Computed values

dissociation of cyclo[CH₂CH₂CH₂CHCHCH]* into chd* and H* on the Rh(100) surface, chd: 1,3-cyclohexadiene | harmonic transition-state theory on RPBE//rev-vdW-DF2 | log10 kf(200 °C) in s⁻¹: 9.0 | log10 kf(300 °C) in s⁻¹: 9.7 | log10 kf(400 °C) in s⁻¹: 10.2 | log₁₀(k_−1/s⁻¹), reverse step, per site with θ = 1 for each reacting adsorbate, T = 300 °C: 7.4
decomposition of H₂O* to OH* + H* over Ir(111) in the presence of coadsorbed cyclopentadienyl (Cp) at 1.9 nm⁻², 1.61 nm² cell | harmonic transition-state theory on r2SCAN+rVV10//rev-vdW-DF2 (remark: the same calculation in rev-vdW-DF2 missed its lab check on clean surfaces' barriers; the layer rearranges into a lower form than its reference; the layer has a lower arrangement that the search missed; counts from the reactant's rearranged layer; the top may be too high, as its layer is in a higher form than the reactant's) | log10 kf(200 °C) in s⁻¹: 5.1 | log10 kf(300 °C) in s⁻¹: 6.3 | log10 kf(400 °C) in s⁻¹: 7.1